formula; case; functional; remark; energy relative to the polar Pca21 phase [meV per formula unit]
antipolar orthorhombic (Pbca) ZrO2 with Mg on 6.25% of the cation sites and W on 6.25% of the cation sites; stress-free, one quasi-random Zr28Mg2W2O64 cell; HSE06 on r²SCAN+rVV10 geometries; not checked against measurements; 0.5